We ran rev-vdW-DF2 on a two-dimensional crystal of rhombohedral GeSb$_{2}$Se$_{2}$Te$_{2}$ in R3m (1L) and found that its ΔE$_{f}$ is -0.13 eV/atom.
We ran DFT (PBEsol) on a two-dimensional crystal of Ge$_{2}$PBr (in-plane strain ε$_{xx}$ = ε$_{yy}$ = +2%) and found that its VBM depth below vacuum is 5.51 eV.
When the orthorhombic ScTaAl$_{2}$(100) surface in Pmn2$_{1}$ (thickness t = 5.7 Å) is calculated with DFT (PBE), the mean density of states in a window of roughly ±0.2 eV centred on E$_{F}$ is 0.894 states/eV per atom.
We ran HSEsol on a sheet of SnGeBi4Se8 in Cm (1 layer) (remark: doubtful) and found that its VBM depth below vacuum is 6.01 eV.
When the rhombohedral Mg$_{2}$SSe(11$\bar{2}$0) surface in R3m (thickness t = 4.1 Å) is calculated with HSE06@PBE, the computed minimum direct band gap is 4.311 eV.
We ran SevenNet-l3i5 (machine-learned potential) on the tetragonal MoCrAl(110) surface in I4mm (thickness t = 6.6 Å) and found that its surface formation energy is 1.92 J m-2.
We ran r2SCANh on the orthorhombic MnCoF$_{4}$(100) surface in Cmmm (thickness t = 10.1 Å) (remark: not the ground state) and found that its conduction band minimum below the vacuum level is 4.16 eV.
When the tetragonal CuMnAs(100) surface in P4/nmm (thickness t = 7.1 Å) is calculated with DFT (PBE) (remark: not the ground state), the workfunction is 4.30 eV.
We ran PBE+D3(BJ) on Mo2S3Se in P21/m and found that its average layer-to-layer distance is 6.141 Å.
When Te substituting for Br in CsCl-type CsBr in Pm-3m (1 in 16) is calculated with PBE+D3(BJ), the total spin magnetic moment of the cell is 1 μ_B and the maximum site-projected spin moment is 0.673 μ_B.
When the (11-20) surface of BeZn2S3 in P3m1 (3.7 Å film) is calculated with LAK, the computed minimum direct band gap is 4.030 eV.
When wurtzite zinc(II) selenide in P6$_{3}$mc is calculated with DFT (PBEsol), the lattice constant a is 3.982 Å and the length of lattice vector c is 6.542 Å. Experiment gives it a = 3.98, c = 6.53 Å (wurtzite).
When a neutral cadmium vacancy (site 2 of 2) in trigonal CdHgZnS$_{3}$ in P3m1 (36-atom simulation cell) is calculated with BLYP (remark: doubtful: the moment doesn't fit the electron count, so bands are partly filled on this k-mesh), the total spin magnetic moment of the cell is 1.366 μ_B and the maximum site-projected spin moment is 0.170 μ_B.
When the (010) surface of In4AlAs5 in Cm (8.6 Å film) is calculated with r2SCAN meta-GGA (remark: doubtful: it includes the strain energy of another functional's geometry), the surface formation energy is 0.60 J m-2.
When the monoclinic YInB$_{2}$N$_{4}$(010) surface in Cm (thickness t = 4.3 Å) is calculated with DFT (PBE), the surface formation energy is 1.07 J m-2.
When B substituting for C (next to 4 Hf, 1 Nb and 1 Ta) in HfTaNbC3 in I4mm (6.67% B) is calculated with DFT (PBE), the mean density of states in a window of roughly ±0.4 eV centred on E$_{F}$ is 0.323 states/eV per atom.